First-principles data

PBE0-D3(BJ)//ωB97X-D3(BJ) run on the gas-phase protolysis TiBr4 + N2H4 → Ti(NH2NH)Br3 + HBr (remark: the same calculation in ωB97M-V missed its lab check on transition metals' reaction enthalpies) finished: molar reaction enthalpy Δ_rH at T = 298 K = -0.3 kJ/mol
r2SCAN+rVV10 run on w-GaN:Lu with Lu at 8.33% of cation sites, no applied stress, one quasirandom Ga44Lu4N48 supercell, lowest-energy route found for polarity inversion of 48 f.u., path unconstrained finished: average volume per cation in the transition-state structure = 23.94 Å³, ratio of lattice constants c/a at the transition state = 1.635, theoretical bandgap energy (at the transition state) = 2.18 eV
DFT-LDA run on perovskite CaTiO3 with 6 La for Ca and 6 Al for Ti in 8 formula units, one quasi-random cell, stress-free, space group Amm2, pseudocubic axes a ≤ b ≤ c, single domain at 0 K and fixed strain (remark: the same calculation in r2SCAN+rVV10 missed its lab check; r2SCAN+rVV10 overestimates undoped CaTiO3's permittivity) finished: lowest eigenvalue of ε(0) = 24.4, second-largest principal static dielectric constant = 35.9, static dielectric constant ε_s (largest principal component) = 37.1
ωB97M-V/C-PCM//B3LYP-D4 with no outer waters run on reaction [Zr(OH)4(H2O)2] + CH2O2 ⇌ [Zr(CHO2)(OH)3(H2O)2] + H2O in aqueous solution, ligand, in any protonation state: formate (remark: not checked against measurements, and ωB97M-V/SMD's mean absolute error on binding constants is 8.1 log units) finished: log10(K_eq) at T = 25 °C = 5.7
rev-vdW-DF2 run on cluster of 6 W atoms on freestanding single-layer MoS2 with one S vacancy per 16 top-layer S sites, lowest-energy geometry found, no chemical reaction with the support (remark: the same calculation in r2SCAN+rVV10 missed its lab check; each separated part has a vacancy of its own; rests on an intact structure that is metastable against reacting with the surface) finished: binding energy of one atom to the rest of the adsorbed cluster, relative to an isolated adatom (positive if bound) = 0.91 eV, binding energy relative to separate adsorbed clusters of 4 and 2 atoms (positive if bound) = 2.14 eV, binding energy relative to separate adsorbed clusters of 3 and 3 atoms (positive if bound) = 2.75 eV
DFT-LDA run on bilayer of α-In2Se3-type In2S3 (fourfold side down) on α-In2Se3-type In2S3 (fourfold side up) midway between AcBbA BcCaB and AcBbA CaAbC stacking, anions in capital letters, lowest plane first, electric field D/ε0 applied along the stacking axis, positive bottom to top, atoms not allowed to move (remark: not checked against measurements) finished: energy relative to AcBbA BcCaB stacking at -2 V/nm = 20.38 meV per unit cell, energy relative to AcBbA BcCaB stacking at -1 V/nm = 20.49 meV per unit cell, energy relative to AcBbA BcCaB stacking at -0.4 V/nm = 20.55 meV per unit cell, energy relative to AcBbA BcCaB stacking at 0 V/nm = 20.57 meV per unit cell, energy relative to AcBbA BcCaB stacking at 0.4 V/nm = 20.60 meV per unit cell, energy relative to AcBbA BcCaB stacking at 1 V/nm = 20.62 meV per unit cell
a mean-field microkinetic model on rev-vdW-DF2 (worse than guessing on published processes) run on three-step Ru(CO)5/SiHCl3/H2 thermal ALD process for RuSi on Ru/Si-terminated RuSi(110) (CsCl structure), doses: 10 Pa for 2 s then 100 Pa for 10 s then 100 Pa for 10 s, with 5 s purges (remark: this model missed its lab check; growth from the precursor alone may be false; the model has no sink for the precursor's carbon, so any that stays limits growth; unlimited, CVD-like growth from an endless supply of gas, off the film's composition, with solid C favoured) finished: net Ru gain per ALD cycle at a substrate temperature of 100 °C = 1.5 atoms/nm², net Si gain per ALD cycle at a substrate temperature of 100 °C = 0.51 atoms/nm², net Ru gain per ALD cycle at a substrate temperature of 200 °C = 260 atoms/nm², net Si gain per ALD cycle at a substrate temperature of 200 °C = 3.3 atoms/nm², net Ru gain per ALD cycle at a substrate temperature of 400 °C = 130000 atoms/nm², net Si gain per ALD cycle at a substrate temperature of 400 °C = 320 atoms/nm²
HSE06 on r2SCAN+rVV10 geometries run on layered hexagonal (held flat) Al0.67Sc0.33N with La on 8.33% of the cation sites, clamped to the wurtzite phase's (0001) plane at -2% biaxial strain, one quasi-random Al28Sc16La4N48 cell (remark: not checked against measurements) finished: ΔE_v (E_v minus that of the wurtzite film, anion-referenced) = 0.77 eV, lowest unoccupied level with respect to that of the wurtzite film, using the anions for alignment = -1.010 eV